[r2SCAN] ordered ScTa0.5Nb0.5O4 (No. 8): average nearest-neighbor distance around Sc (CN = 6) = 2.117 Å
[HSE06] Mg3ScAlSiO8 (No. 8): average nearest-neighbor distance around Sc (CN = 6) = 2.130 Å, average nearest-neighbor distance around Al (CN = 6) = 2.024 Å
[HSE06] Y3ScAl2N6 (No. 12): average nearest-neighbor distance around Sc (CN = 6) = 2.302 Å, average nearest-neighbor distance around Y (CN = 6) = 2.361 Å
[r2SCAN] thortveitite (scandium disilicate) (No. 12): average nearest-neighbor distance around Sc (CN = 6) = 2.131 Å
[r2SCAN] InScAl2O6 (Cm): average nearest-neighbor distance around Sc (CN = 6) = 2.171 Å, average nearest-neighbor distance around Al (CN = 6) = 1.944 Å
[r2SCAN] Y3Sc3P2As3Sb (No. 8): average nearest-neighbor distance around Sc (CN = 6) = 2.813 Å, average nearest-neighbor distance around Y (CN = 6) = 2.871 Å
[r2SCAN] Y5ScP2As3Sb (No. 8): average nearest-neighbor distance around Sc (CN = 6) = 2.828 Å, average nearest-neighbor distance around Y (CN = 6) = 2.913 Å